DFT results

At the a collision-limit estimate on ωB97M(2)//PBE0-D3(BJ) level, the gas-phase reaction Ru(CO)4(NCMe) → Ru(CO)4 + MeCN (NCMe: acetonitrile) (remark: not checked against measurements) shows a log10 of an upper bound on the high-pressure rate constant in s⁻¹ (200 °C) of 8.2, a log10 of an upper bound on the high-pressure rate constant in s⁻¹ (300 °C) of 9.9 and a log10 of an upper bound on the high-pressure rate constant in s⁻¹ (400 °C) of 11.1.
At the PBE0-D3(BJ) level, the gas-phase reaction dmbd → CH3C(CH2)C(CH2)CH2 + H (dmbd: 2,3-dimethylbutadiene) (remark: not checked against measurements) shows a reaction enthalpy at 298 K of 363.5 kJ/mol and a reaction entropy at 298 K and 1 bar of 131 J/(mol K).